DFT results

MgVRhIr in P4mm / r²SCAN / permittivity at 633 nm (ε1) 4.8 / permittivity at 633 nm (ε2) 25